{"formula": "orthorhombic ordered W0.5Mo0.5Se2", "sg": "No. 59", "case": "isolated sheet, 2L", "xc": "DFT (LDA)", "valence band maximum below the vacuum level [eV]": 5.26}